DFT results

Crystal	Symmetry	Functional	Result	experimental value
BaSnHfTiO6	#216	DFT-PBE	density 7.083 g/cm³; mean distance to the nearest neighbour 2.178 Å; lattice constant a 8.155 Å; mean distance from the Sn site to its 12 nearest neighbours 2.884 Å	-
AuCu2Bi3	#164	DFT-PBEsol	density 11.84 g/cm³; mean distance to the nearest neighbour 2.712 Å; lattice constant a 4.429 Å; lattice constant c 15.70 Å; mean distance from the Bi site to its 6 nearest neighbours 2.874 Å	-
InSe	I4/mcm	DFT-PBEsol	density 6.081 g/cm³; mean distance to the nearest neighbour 2.807 Å; lattice constant a 7.931 Å; lattice constant c 6.731 Å; mean distance from the Se site to its 2 nearest neighbours 2.621 Å	InSe (phase not stated): density = 5.55 g/cm³
Ca2PbSnO6	#123	DFT-PBE	density 5.797 g/cm³; mean distance to the nearest neighbour 2.217 Å; lattice constant a 4.155 Å; lattice constant c 8.331 Å; mean distance from the Ca site to its 12 nearest neighbours 2.941 Å	-
NaZnCO3F	#187	DFT-r2SCAN	density 3.550 g/cm³; mean distance to the nearest neighbour 1.626 Å; lattice constant a 4.875 Å; lattice constant c 3.804 Å; mean distance from the Na site to its 9 nearest neighbours 2.565 Å	-
NaNiFeAs2	#119	DFT-PBE	density 5.431 g/cm³; mean distance to the nearest neighbour 2.499 Å; lattice constant a 3.770 Å; lattice constant c 12.37 Å; mean distance from the Na site to its 20 nearest neighbours 3.472 Å	-
lead metastannate	#62	DFT-PBEsol	density 9.195 g/cm³; mean distance to the nearest neighbour 2.164 Å; lattice constant a 5.762 Å; lattice constant b 8.133 Å; lattice constant c 5.764 Å; mean distance from the Sn site to its 6 nearest neighbours 2.075 Å	PbSnO3 (phase not stated): density = 8.1 g/cm³
KAuO2	Cmcm	DFT-PBEsol	density 5.792 g/cm³; mean distance to the nearest neighbour 2.167 Å; lattice constant b 11.85 Å; lattice constant c 6.003 Å; mean distance from the Au site to its 4 nearest neighbours 2.004 Å	KAuO2 (Pmmm): density = 7.06 g/cm³ (X-ray powder diffraction)
In2ClBr	#38	DFT-PBEsol	density 4.953 g/cm³; mean distance to the nearest neighbour 2.895 Å; lattice constant a 4.435 Å; lattice constant b 4.382 Å; lattice constant c 11.90 Å; mean distance from the In site to its first shell of neighbours 3.133 Å	-
Zr2HfCN2	#156	DFT-PBE	density 9.022 g/cm³; mean distance to the nearest neighbour 2.293 Å; lattice constant a 3.265 Å; lattice constant c 7.991 Å; mean distance from the Zr site to its 6 nearest neighbours 2.313 Å	-
In2B2PAs3	#25	DFT-PBEsol	density 5.424 g/cm³; mean distance to the nearest neighbour 2.226 Å; lattice constant a 3.662 Å; lattice constant b 7.432 Å; lattice constant c 5.702 Å; mean distance from the B site to its 4 nearest neighbours 2.144 Å	-
GaN	P63/mmc	rVV10	density 4.347 g/cm³; mean distance to the nearest neighbour 1.864 Å; lattice constant a 3.228 Å; lattice constant c 7.088 Å; mean distance from the Ga site to its 3 nearest neighbours 1.864 Å	GaN (wurtzite, P63mc): density = 6.15 g/cm³